DFT results

compound  system  theory  remark  result
the gas-phase dissociative electron attachment e⁻ + ZrCl3(O2CH) → ZrCl2(O2CH) + Cl⁻  -  ωB97M-V//ωB97X-D3(BJ)  not checked against measurements  thermodynamic energy threshold E_thr at 0 K 1.07 eV
In₂O₃ with an amorphous structure  O atom (bonded to 4 In at 2.09 to 2.22 Å), defect-free, melt-quenched sample 4  r2SCAN with semicore states  such values missed their lab check; a learned potential made the glass  C_Q(¹⁷O) 2.74 MHz
SiO2 on Si(110) (model 2)  O atom (bonded to 2 Si at 1.62 to 1.65 Å with an angle of 150°; 3.5 Å from the defect's centre; 0.1 Å into the amorphous SiO2 from the interface) at a Si dangling bond (backed by three Si, a centre of the Pb family) (charge 0; spin moment 1 μB; 1.2 Å into the Si from the interface) in a stack  r2SCAN ΔSCF on HSE06 geometries  atoms' shifts narrowly missed their lab check; one small model of the interface; the mean of any spin-split line  defect-induced shift in the O 1s binding energy of the same atom 0.00 eV
an isolated pair of neutral Zr and Ag atoms  lowest electronic state found, head-on collision, by centre-of-mass energy  scalar-relativistic Hartree-Fock  not checked against measurements  minimum internuclear distance at a collision energy of 1000 eV 0.687 Å; minimum internuclear distance at a collision energy of 3000 eV 0.4847 Å
Kr + W system (two neutral atoms in free space)  different orbitals for different spins, lowest state found  scalar-relativistic r2SCAN  -  ⟨S²⟩ at 0.8 Å 2.01; ⟨S²⟩ at 0.9 Å 2.01; ⟨S²⟩ at 1 Å 2.03; ⟨S²⟩ at 1.1 Å 0.00; ⟨S²⟩ at 1.2 Å 0.00; ⟨S²⟩ at 1.3 Å 0.00
CH₃C(CH)CH₂* + O* → CH₃C(CH)CH* + OH* on Mo(110)  -  harmonic transition-state theory on r2SCAN+rVV10//rev-vdW-DF2  the same calculation in rev-vdW-DF2 missed its lab check on barriers  log10 of the forward reaction rate per site in s⁻¹ at unit coverages and 200 °C -0.3; log10 of the forward reaction rate per site in s⁻¹ at unit coverages and 300 °C 2.1; log10 of the forward reaction rate per site in s⁻¹ at unit coverages and 400 °C 3.7; log10 of the site-normalized backward rate constant in s⁻¹ at unit coverages, 300 °C 7.2
bare Ir(111)  Cl atom (in Cl3Si; bonded to Si, and to Ir of the surface) of reacted SiCl4 (split into Cl3Si (on Ir) and Cl (on Ir)), coverage 0.98 per nm²  PBEsol ΔSCF on r2SCAN+rVV10 geometries  its lab check passed, but had no case like this; other products may be lower  Cl 2p3/2 XPS peak position on a Fermi-referenced binding-energy scale calibrated with one measured line 198.89 eV
tetragonal (P42/nmc) ZrO2 with Lu on 6.25% of the cation sites and compensating vacancies on 1.56% of the O sites  clamped to the polar phase's (001) plane at 0% biaxial strain, in its own lowest orientation, one quasi-random Zr30Lu2O63 cell  r²SCAN  not checked against measurements  average high-frequency dielectric constant ε∞ 4.98
gas-phase reaction Nb(OiPr)5 → Nb(OH)(OiPr)4 + propene  -  transition-state theory on r2SCAN-D4//PBE0-D3(BJ)  not checked against measurements  log10 of the HPL rate constant k∞ in s⁻¹ at 200 °C -10.3; log10 of the HPL rate constant k∞ in s⁻¹ at 300 °C -6.2; log10 of the HPL rate constant k∞ in s⁻¹ at 400 °C -3.2
Ge + Re system (two neutral atoms in free space)  head-on approach along the lowest potential curve found, at the stated c.m. energy  scalar-relativistic Hartree-Fock  not checked against measurements; lacks spin-orbit coupling, which matters here  minimum internuclear distance at a collision energy of 1 eV 2.029 Å; minimum internuclear distance at a collision energy of 3 eV 1.900 Å; minimum internuclear distance at a collision energy of 10 eV 1.675 Å; minimum internuclear distance at a collision energy of 30 eV 1.427 Å; minimum internuclear distance at a collision energy of 100 eV 1.141 Å
amorphous InGaZnO4  In atom (bonded to 5 O; 3.50 Å from the defect) at interstitial H (charge -1; as H on metal; nearest metals Ga at 1.5 Å, Zn at 2.3 Å, Ga at 2.5 Å, Ga at 2.9 Å and Zn at 3.0 Å)  LAK on r2SCAN geometries  such values missed their lab check, which had only other elements; a learned potential made the glass; the structure isn't a minimum in HSE06; usually not the lowest form at this charge  QCC C_Q for In-115 204 MHz
polar o-Hf₀.₅Zr₀.₅O₂ with 6.25% of the cations replaced by Si  (001) layer under equibiaxial strain of -2%, one Hf₁₅Zr₁₅Si₂O₆₄ special quasi-random cell, domain-wall-free switching through Pbcm with oxygen displaced across the cation layers  r2SCAN+rVV10  not checked against measurements  switching barrier Eb 159.1 meV per formula unit; energy difference between the reversed and initial states at fixed dopant positions -5.6 meV per formula unit; half of the polarisation reversal 2P_s along the c-axis 79.2 μC/cm²
Cl at the (101̄2)[12̄10] symmetric tilt grain boundary in hcp Ru  replacing Ru, 5.84 solute atoms per nm²  LAK + Landauer transport  the same calculation in r2SCAN missed its lab check on pure metals' clean boundaries; may not be converged  segregation-induced change in GB specific resistance 0.35 fΩ m²; areal resistance 0.900 fΩ m²; electron reflection coefficient R (mean) 61.1 %; area-normalized Landauer conductance 0.6790 ×10¹⁵ S/m²
InAs (F-43m) with Si on 3.7% of the As sites (6.6×10²⁰ cm⁻³)  periodic array of neutral dopants, at the undoped r2SCAN+rVV10 lattice, no spin-orbit coupling  TASK on r2SCAN geometries  not checked against measurements  valence-band shift ΔEv relative to the undoped crystal, aligned at the host cores 0.127 eV; fraction of spectral weight preserved at the valence band edge 92 %; fraction of the valence band edge state on silicon 5.5 %; conduction-band shift ΔEc relative to the undoped crystal, aligned at the host cores 0.112 eV; band-unfolding weight of the CBM state 97 %; proportion of the CBM wavefunction residing on Si 1.2 %
gas-phase reaction ZnCp2 + H2O → ZnCp(OH) + CpH  -  r2SCAN-D4//PBE0-D3(BJ)  not checked against measurements; the saddle lies below the separated products; the barrier from the reactants' complex may be much higher  one-step enthalpic barrier at 298 K, measured from the isolated reactants -3.2 kJ/mol
gaseous ReO3(NH2)⁻  doublet, anion of: amidotrioxorhenium  ωB97X-D3(BJ)  -  shortest distance from the central rhenium atom to a ligand oxygen atom 1.730 Å; longest Re(center)–O(ligand) distance 1.771 Å; r(Re-N) 1.954 Å; smallest N–Re–O bond angle 88 degrees; largest angle subtended at Re by N and O 113 degrees; smallest O–Re–O bond angle 111 degrees
2,3-dimethyl-1,3-butadiene adsorbed on bare Cu(111)  not dissociated, surface concentration 1.14E14 cm-2  r2SCAN+rVV10  this method missed its lab check  Ead (negative values indicate attraction to the surface) -1.09 eV
short-circuited RhAl(001)/wz-Al₀.₆₇Sc₀.₃₃N(0001)/RhAl(001) heterostructure with each electrode terminated by its Rh plane  8 cation layers thick, ordered alloy with zigzag minority-cation chains, CsCl-type RhAl strained to match the film, abrupt interfaces, single domain  LDA on r2SCAN+rVV10 geometries  the same calculation in r2SCAN+rVV10 missed its lab check; the electrode is strained by up to 5.3%; includes any change in the interface's bonding  ΔΦB for electrons (P away from electrode − P toward electrode) 0.85 eV
a free-standing (111) film of 4 cation layers cut from polar orthorhombic (Pca21) HfO2  polar axis c, bare  one-shot HSE06 on r2SCAN+rVV10 orbitals and geometries  not checked against measurements; the k-mesh can miss a band edge  IE (positive polar face) 6.24 eV; IP on the negative side of the polarization 8.00 eV; electron affinity (positive polarization face) 1.78 eV; electron affinity (EA) on the face with negative polarisation charge 3.54 eV; calculated energy band gap (counting any surface states) 4.46 eV
K single atom + 2 V_Se2 (adjacent columns) in free-standing 1H-MoSe₂ monolayer  -  RPBE on r2SCAN+rVV10 geometries  the same calculation in r2SCAN+rVV10 missed its lab check  −ΔE_ads at the most stable site, relative to the free atom 2.25 eV; transition-state energy relative to the isolated atom, for passage through the sheet -0.06 eV; energy at the global minimum site vs. adatom on the pristine sheet -1.38 eV; energy relative to an adatom on the pristine sheet at the transition state for passing through 0.81 eV
Al₂O₃ on In₀.₅Ga₀.₅As(001) (cation-term.)  Ga dangling bond (backed by two As and one O) (charge +1; 0.9 Å into the In0.5Ga0.5As from the interface; nearest its centre are Ga at 0.0 Å, O at 1.8 Å and As at 2.4 Å) in a stack  PBEsol on HSE06 geometries  atoms' shifts narrowly missed their lab check; one small model of the interface; the alloy is an ordered stand-in  initial-state In 3d binding energy shift due to the defect, for a single atom 3.5 Å from the defect centre 0.28 eV; initial-state Ga 2p binding energy shift due to the defect, for a single atom 3.7 Å from the defect centre 0.30 eV; initial-state O 1s binding energy shift due to the defect, for a single atom 3.9 Å from the defect centre 0.22 eV; initial-state Al 2p binding energy shift due to the defect, for a single atom 4.0 Å from the defect centre 0.16 eV; initial-state In 3d binding energy shift due to the defect, for a single atom 4.0 Å from the defect centre 0.23 eV; mean initial-state As 3d core-level shift (CLS) in binding energy due to the defect for 2 atoms at 4.2 Å from its centre 0.21 eV
Ru(EtCp)2 adsorbed on bare Ti(0001)  coverage 0.84 per nm², reacted: split into RuC14H16 (on Ti) and 2 × H (on Ti), 1 Ru-C and 2 C-H bonds opened  vdW-DF2  the same calculation in r2SCAN+rVV10 missed its lab check; other products may be lower  reaction energy for chemisorption from the gas, with reaction at the surface (negative = exothermic) -4.34 eV
2×1-reconstructed Ge(001), otherwise H-terminated  reaction BH3(g) → BH2* + H* (dissociative adsorption) at the two atoms of one dimer (bare Ge and bare Ge), in-plane supercell area 2.56 nm²  rev-vdW-DF2//r2SCAN+rVV10  not checked against measurements; other bonds change too  reaction energy from separated reactants to product -1.44 eV
β-ZrF₄(100) with one extra ZrF₄ unit  added Zr atom (originally bonded to 6 F) carrying 3 Cl (the surface has 3 F fewer), 1.54 nm² slab cell  r2SCAN+rVV10  -  q_Bader(Zr) 2.62 e; combined Bader charge of the ligands -1.77 e; distance the Zr atom is displaced outwards 0.18 Å; bond length from the Zr atom to its nearest bonded surface atom 2.06 Å; number of bonds still linking the Zr atom to the surface 3